- glassy InGaZnO4, O atom (bonded to 1 In, 1 Ga and 1 Zn; 3.30 Å from the defect) at interstitial H (charge -1; as H on metal; nearest metals Zn at 1.7 Å, Zn at 1.7 Å, Zn at 2.6 Å, Zn at 2.8 Å and Zn at 3.3 Å): HSE06 on r²SCAN geometries (remark: such values missed their lab check; a learned potential made the glass; usually not the lowest form at this charge; includes a lasting rearrangement of the glass) quadrupole coupling C_Q of ¹⁷O 5.19 MHz
- amorphous oxide of In and Zn in the atomic ratio 5:1, O atom (bonded to 4 In at 2.10 to 2.46 Å), quenched structure 2, no defects: HSE06 on r²SCAN geometries (remark: such values missed their lab check; a learned potential made the glass) quadrupole coupling C_Q of ¹⁷O -1.99 MHz
- amorphous In-Ga-Zn oxide (In:Ga:Zn = 1:3:6), O atom (bonded to 1 In, 1 Ga and 2 Zn at 1.86 to 2.35 Å), defect-free, quenched sample 1: r2SCAN (remark: such values missed their lab check; a learned potential made the glass) quadrupole coupling C_Q of ¹⁷O -2.85 MHz, field-gradient asymmetry η 0.72
- amorphous indium gallium zinc oxide with an atomic ratio of In:Ga:Zn = 1:1:4, O atom (neighbours Ga at 1.85 Å (which has 4 O), Zn at 1.99 Å (4 O), Zn at 2.06 Å (4 O), Zn at 2.40 Å (4 O); 2.82 Å from the defect) at an O vacancy (charge 0; the missing O was bonded to 2 Ga and 1 Zn; nearest metals Ga at 1.4 Å, Ga at 1.6 Å, Zn at 1.7 Å, Ga at 3.1 Å and Ga at 3.5 Å): LAK on r²SCAN geometries (remark: such values missed their lab check; a learned potential made the glass) quadrupole coupling C_Q of ¹⁷O -3.13 MHz, field-gradient asymmetry η 0.88